Simulation summary

Pt in Fm-3m, (111) surface, 16.0 Å film / GGA-PBE / work function 5.68 eV [measured: work function 5.91 eV (single crystal, (111) face, recommended from several methods)]